First-principles data

| Formula | Space group | Method | Result |
|---|---|---|---|
| Pt2AgAu | C2/m | r2SCAN meta-GGA | ρ × λ (worst axis) 11.9 ×10⁻¹⁶ Ω m² |
| BaMg2Se3 | Immm | r2SCAN+rVV10 | energy separation ΔE to the next valence band 0.25 eV |